First-principles data

Σ51 (551)[1-10] symmetric tilt grain boundary in rock-salt MgO by DFT-r2SCAN (remark: from thin grains and few k-points, so it can be tenths of an eV off; a lower structure may exist) → highest occupied level relative to the bulk valence band maximum 0.11 eV, lowest empty level relative to the bulk CBM -1.53 eV
(321) twin boundary in rutile TiO2 by DFT-r2SCAN (remark: from thin grains and few k-points, so it can be tenths of an eV off; may depend on the cell's size; a lower structure may exist; the boundary is a wide layer) → highest occupied level relative to the bulk valence band maximum -0.19 eV, lowest empty level relative to the bulk CBM 0.09 eV
Σ19 (532)[-111] symmetric tilt grain boundary in diamond-cubic Si by DFT-PBEsol (remark: from thin grains and few k-points, so it can be tenths of an eV off) → highest occupied level relative to the bulk valence band maximum -0.11 eV, lowest empty level relative to the bulk CBM 0.19 eV
Σ83 (119)[1-10] symmetric tilt grain boundary in diamond-cubic C by DFT-r2SCAN (remark: from thin grains and few k-points, so it can be tenths of an eV off; a lower structure may exist) → highest occupied level relative to the bulk valence band maximum -0.32 eV, lowest empty level relative to the bulk CBM -0.26 eV
[010](401) symmetrical tilt boundary in rutile-type SnO2 by DFT-r2SCAN (remark: from thin grains and few k-points, so it can be tenths of an eV off; the two grains' band edges are offset, which narrows the gap; a lower structure may exist) → highest occupied level relative to the bulk valence band maximum 0.45 eV, lowest empty level relative to the bulk CBM 0.00 eV
(-122)-oriented twin boundary within monoclinic HfO2 by DFT-PBEsol (remark: from thin grains and few k-points, so it can be tenths of an eV off; the two grains' band edges are offset, which narrows the gap) → highest occupied level relative to the bulk valence band maximum 0.01 eV, lowest empty level relative to the bulk CBM 0.11 eV
(-101)-oriented twin boundary within monoclinic ZrO2 by DFT-r2SCAN (remark: from thin grains and few k-points, so it can be tenths of an eV off) → highest occupied level relative to the bulk valence band maximum 0.09 eV, lowest empty level relative to the bulk CBM -0.05 eV